Task: estimate the DFT (PBEsol) result for Ga$_{2}$Al$_{3}$BN$_{6}$ [#8].
Answer: hole mass (harmonic mean over directions) 0.690 m_e

Q: What does DFT (LDA) give for Ti$_{2}$Ni$_{2}$AlSb [#160] (biaxially strained by +1.6% in the (0001) plane) (remark: doubtful)?
A: The hole mass (harmonic mean over directions) is 0.921 m_e.

Task: estimate the DFT (PBE) result for LaNbO4 [I41/a] (+4.5% shear strain between [110] and [001]) (remark: doubtful).
Answer: hole mass (harmonic mean over directions) 2.290 m_e

Task: estimate the DFT (LDA) result for Cs$_{3}$NbO$_{8}$ [#121] (remark: doubtful).
Answer: hole mass (harmonic mean over directions) 4.455 m_e

Task: estimate the PBE+D3(BJ) result for ordered WS$_{1.75}$Te$_{0.25}$ [#156] (uniaxial strain ε = +1.5% along [11$\bar{2}$0]) (remark: doubtful: the gap is so narrow that the bands may be inverted).
Answer: hole mass (harmonic mean over directions) 0.886 m_e

Q: What does DFT (PBE) give for an ultrathin sheet of platinum ditelluride?
A: The hole mass (harmonic mean over directions) is 0.480 m_e and the mean in-plane Young's modulus of the sheet is 60.37 N/m.

Task: estimate the PBEsol+D3(BJ) result for Mg$_{4}$SnZnO$_{6}$ [#10] (pressurized to 6 GPa).
Answer: hole mass (harmonic mean over directions) 1.557 m_e

Q: What does mBJ give for LiAg$_{3}$I$_{4}$ [#12] (remark: doubtful)?
A: The hole mass (harmonic mean over directions) is 0.684 m_e.